## tetragonal (P42/nmc) phase of ZrO₂ doped with Be on 3.12% of cation sites, with 1.56% of the O sites vacant for charge compensation, relaxed lattice parameters and positions (zero stress), one Zr₃₁BeO₆₃ SQS, no configurational averaging
r²SCAN+rVV10 results
effective coordination number of Be: 3.9
mean bond length of Be: 1.681 Å
effective coordination number of Zr: 6.6
mean bond length of Zr: 2.148 Å
effective coordination number of O: 3.2
mean bond length of O: 2.124 Å

## polar orthorhombic (Pca21) HfO2 with Be on 6.25% of the cation sites and compensating vacancies on 3.12% of the O sites, stress-free, one quasi-random Hf30Be2O62 cell
r²SCAN+rVV10 results
effective coordination number of Be: 3.4
mean bond length of Be: 1.632 Å
effective coordination number of Hf: 6.5
mean bond length of Hf: 2.120 Å
effective coordination number of O: 3.1
mean bond length of O: 2.073 Å

## Be-doped polar orthorhombic ZrO₂ (Pca2₁) with Be on 6.25% of cation sites and charge-compensating vacancies on 3.12% of O sites, relaxed lattice parameters and positions (zero stress), one Zr₃₀Be₂O₆₂ SQS, no configurational averaging
r²SCAN+rVV10 results
effective coordination number of Be: 3.0
mean bond length of Be: 1.561 Å
effective coordination number of Zr: 6.6
mean bond length of Zr: 2.139 Å
effective coordination number of O: 3.1
mean bond length of O: 2.081 Å

## rock-salt MgO with 1 Be for Mg in 16 formula units, (001) film at +1% biaxial strain, space group Cm
r²SCAN+rVV10 results
remark: not checked against measurements
effective coordination number of Be: 3
largest displacement of Be from its ideal site: 0.62 Å
largest displacement of O from its ideal site: 0.15 Å